r²SCAN predicts that the (110) surface of CsSbS2 (P21/c) has a surface energy per unit area of 0.14 J/m^2.
r²SCAN gives a (110)-oriented Ta6NbW3 surface (P4/mmm) a surface energy per unit area of 2.78 J/m^2.
r2SCAN+rVV10 gives a (211)-oriented CdI2 surface (I-42d) (remark: perhaps lowered by a distortion) a surface energy per unit area of 0.29 J/m^2.
r²SCAN gives Ag3Ge5P6 (I-43m) a bulk modulus B of 73 GPa.
r²SCAN predicts that the (01-12) surface of Hf2TiN3 (P-3m1) has an E_vac − EF of 2.25 eV.
r²SCAN gives Ruddlesden–Popper Li2SrTa2O7 (I4/mmm) an elongation of the Wulff shape of 1, a particle flatness (Wulff model) of 1.13, a proportion of the equilibrium particle surface occupied by the dominant facet type of 33 %, a surface energy weighted by Wulff facet area fractions of 1.07 J/m^2, a ΔEf (5 nm particle) of -2.941 eV/atom and a particle sphericity from the Wulff construction of 0.89.
r²SCAN gives Ta2Nb2Pd (Fmmm) a mean atomic volume of 17.3 Å^3/atom.
r2SCAN+rVV10 predicts that the (100) surface of Sr2AlSbO6 (Fm-3m) has a surface energy per unit area of 1.61 J/m^2.